KNbO3 (C2/m) was studied in r2SCAN+D3(BJ)-ATM, where its theoretical band gap equals 3.93 eV.
Within LDA, SnMgO2 (P4mm, No. 99) is found to have a theoretical band gap of 1.44 eV.